Computed values

Calculations on NiPtAuZn in P4/mmm (1 + 1 superlattice) with v2-sregTM yield a N(E) within ~0.4 eV of E$_F$ of 0.756 states/eV per atom, an electron spin polarization in an energy window around E$_F$ of -36.49 % and a maximum local spin moment of 0.490 μ_B.
With MACE-MPA-0 (machine-learned potential), we obtain for SnPbBiSbO$_4$Cl$_2$ in Amm2, #38 (superlattice with 1/1 periodicity) a cell volume per atom of 19.9 Å3/atom.
With HSE06, we obtain for Hg$_4$SrBiAs in R3m, #160 (superlattice with 1/1 periodicity) a theoretical band gap E$_g$ of 0.00 eV.
With SevenNet-l3i5 (machine-learned potential), we obtain for TiO (titanium(II) oxide) in P$\bar{6}$2m, #189 a formation energy from the elements of -2.53 eV atom⁻¹. Experimentally, TiO (phase not stated) has a formation enthalpy of -542.7 kJ/mol (298.15 K).
Calculations on WNi$_2$ in Cmcm, #63 with PBEsol yield a cell volume per atom of 12.0 Å3/atom.
Calculations on orthorhombic copper germanium selenide in Imm2, #44 with HLE17 yield a N(E) within ~0.4 eV of E$_F$ of 0.166 states/eV per atom.
Calculations on Ti$_6$ZnSn in P4/mmm, #123 (superlattice with 2/2 periodicity) with r2SCAN yield a mass per unit volume of 5.762 g/cc, an average distance from each atom to its closest neighbor of 2.845 Å, a cell length a of 4.062 Å, a c-axis lattice parameter of 16.46 Å, a mean nearest-neighbour (NN) distance of tin for a coordination number of 12 of 2.925 Å and a mean nearest-neighbour (NN) distance of zinc for a coordination number of 12 of 2.846 Å.
Calculations on LiCuAl$_2$Se$_2$S$_2$ in C2, #5 (superlattice with 1/1 periodicity) with r2SCAN yield a cell volume per atom of 20.5 Å3/atom.
Calculations on Cd$_2$Ti$_4$SiC in P2/c, #13 (superlattice with 2/2 periodicity) with r2SCAN yield a N(E) within ~0.4 eV of E$_F$ of 0.608 states/eV per atom.
Calculations on SrNiSn in C2/m, #12 with SevenNet-0 (machine-learned potential) yield a compression modulus of 43 GPa.
With rVV10, we obtain for 3R-niobium(IV) sulfide in R3m, #160 a cell volume per atom of 20.0 Å3/atom.
Calculations on La4Au3Ga in Pmm2 with PBEsol yield a cell length a of 3.995 Å, a b of 4.669 Å, a c-axis lattice parameter of 11.42 Å, a mass per unit volume of 9.484 g/cc, an average distance from each atom to its closest neighbor of 3.060 Å and a mean nearest-neighbour (NN) distance of lanthanum for a coordination number of 7 of 3.170 Å.
Calculations on Al$_2$SeSBrCl in Pm, #6 (superlattice with 2/2 periodicity) with r²SCAN+D3(BJ) yield a cell volume per atom of 25.2 Å3/atom.
With r2SCAN, we obtain for Sr2H2O2ClBr in P3m1 an electron effective mass m* of 0.39 mₑ.
Calculations on NaLiTi$_2$S$_4$ in P2$_1$/m, #11 (superlattice with 2/2 periodicity) with r2SCAN yield a cell volume per atom of 17.1 Å3/atom.
With rVV10, we obtain for SnSeS in P$\bar{3}$m1, #164 (superlattice with 4/4 periodicity) a cell volume per atom of 25.3 Å3/atom.